Calculated properties

[r2SCAN meta-GGA] Ba3Ta2O8 in No. 166: hole polaron level above the VBM = 2.97 eV, STH binding energy = 0.92 eV
[r²SCAN+rVV10] GaHfSe3 in No. 148: crystal density = 6.54 g/cc, decomposition energy (negative if stable) = 120 meV/atom, cohesive energy E_c = 4.64 eV per atom
[r2SCAN meta-GGA] V6WO14 in P42/mnm: compression modulus = 235 GPa
[r2SCAN meta-GGA] Ca3In4Ga2As6 in C2/m: crystal density = 5.05 g/cc, decomposition energy (negative if stable) = 20 meV/atom, cohesive energy E_c = 3.34 eV per atom
[HSE06 hybrid DFT] AuSnF9 in P-3: theoretical minimum direct band gap = 3.55 eV, theoretical electronic band gap E_g with SOC included = 3.43 eV
[a learned potential, on a structure that the potential relaxed and DFT didn't] K3Zn2As2 in No. 166: volume of the MLFF-optimized structure without DFT optimization = 31.32 A^3/atom, ΔE_f with both energy and relaxation from an ML potential instead of DFT = -0.451 eV per atom, machine-learned force field energy above the hull of competing phases (MLFF-optimised geometry, not optimised by DFT) = 54 meV/atom
[DD-RSH-CAM with spin-orbit coupling] LiZnI3 in P1: theoretical lowest direct band-to-band transition energy minus band gap in DD-RSH-CAM = 0.00 eV
[r²SCAN+rVV10] AgCu2NbTe4 in P-42m: theoretical electronic band gap = 1.00 eV
[HSE06 hybrid DFT] La4Y2O9 in C2/m: theoretical minimum direct band gap = 5.48 eV
[r2SCAN meta-GGA] La3BN in No. 62: theoretical electronic band gap = 0.00 eV
[r²SCAN+rVV10] Cu2GeTeSe2 in No. 9: G = 29 GPa, modulus of elasticity = 76 GPa
[HSE06, as a correction to r²SCAN+rVV10] K7AsS2(210) in No. 62: HSE06 ionisation potential (IP) = 2.00 eV, electron affinity (EA) from the HSE06 hybrid functional = 0.48 eV
[r2SCAN meta-GGA] LaZr4Ru3Sn in No. 129: crystal density = 7.95 g/cc, decomposition energy (negative if stable) = 25 meV/atom, cohesive energy E_c = 6.11 eV per atom, DOS(E_F) = 0.38 per eV per atom
[r2SCAN meta-GGA] Mn4CoGe3 in No. 162: ΔH_f = -0.18 eV per atom
[r2SCAN meta-GGA] Ti5Pt2Cu3In3Sn2 in No. 8: G = 59 GPa, modulus of elasticity = 153 GPa
[HSE06 hybrid DFT] Cu3Ta7O19 in No. 176: theoretical minimum direct band gap = 2.63 eV, theoretical electronic band gap E_g with SOC included = 2.43 eV